W2PtAl5 (P4/mmm)
functional: PBEsol
density of states within about 0.2 eV of the Fermi energy: 0.532 states/eV per atom